formula	case	theory	remark	result
isolated F⁰–Se⁰ atom pair	lowest state found, head-on (180° c.m. scattering), c.m. energies	scalar-relativistic Hartree-Fock	not checked against measurements	minimum approach distance at an energy of 1 eV 1.419 Å; minimum approach distance at an energy of 3 eV 1.349 Å; minimum approach distance at an energy of 10 eV 1.213 Å; minimum approach distance at an energy of 30 eV 1.050 Å; minimum approach distance at an energy of 100 eV 0.845 Å; minimum approach distance at an energy of 300 eV 0.638 Å
isolated F⁰–Co⁰ atom pair	lowest state found, head-on (180° c.m. scattering), c.m. energies	scalar-relativistic Hartree-Fock	not checked against measurements	minimum approach distance at an energy of 1 eV 1.407 Å; minimum approach distance at an energy of 3 eV 1.346 Å; minimum approach distance at an energy of 10 eV 1.210 Å; minimum approach distance at an energy of 30 eV 1.019 Å; minimum approach distance at an energy of 100 eV 0.773 Å; minimum approach distance at an energy of 300 eV 0.568 Å
isolated C⁰–S⁰ atom pair	lowest state found, head-on (180° c.m. scattering), c.m. energies	scalar-relativistic ωB97M-V	not checked against measurements; the basis may hold a barely bound electron too tightly	minimum approach distance at an energy of 3000 eV 0.1728 Å
isolated Ni⁰–Os⁰ atom pair	lowest state found, head-on (180° c.m. scattering), c.m. energies	scalar-relativistic r2SCAN	not checked against measurements; lacks spin-orbit coupling, which matters here	minimum approach distance at an energy of 1 eV 1.690 Å; minimum approach distance at an energy of 3 eV 1.624 Å; minimum approach distance at an energy of 10 eV 1.481 Å; minimum approach distance at an energy of 30 eV 1.294 Å; minimum approach distance at an energy of 100 eV 1.065 Å